First-principles data

HSE06 predicts that Rb2HfFBr5 in I4mm, no. 107 has a calculated energy gap of 4.33 eV. PBEsol predicts that MgAu2Al in P4/mmm has a volume per atom of 16.5 Å³ per atom.